aluminum nitride (AlN), B(Al)-Hf(Al) pair, charge 0, spin 1/2, about C1 symmetry, nucleus: Al with 4 N at 1.89 to 1.90 Å, 5.33 Å from the atom with the most spin; hybrid DFT (HSE06) (remark: the isotropic part lacks core polarization); smallest-magnitude principal value of the ²⁷Al hyperfine tensor 36.4 MHz; principal ²⁷Al hyperfine coupling of second-largest magnitude 36.5 MHz; principal ²⁷Al hyperfine coupling of largest magnitude 41.5 MHz
corundum (aluminum oxide), Mg(Al)-N(O) pair, charge +3, spin 1/2, about C1 symmetry, nucleus: Al with 6 O at 1.79 to 2.15 Å, 2.56 Å from the atom with the most spin; hybrid DFT (HSE06) (remark: the isotropic part lacks core polarization); smallest-magnitude principal value of the ²⁷Al hyperfine tensor 1.68 MHz; principal ²⁷Al hyperfine coupling of second-largest magnitude 1.96 MHz; principal ²⁷Al hyperfine coupling of largest magnitude 6.02 MHz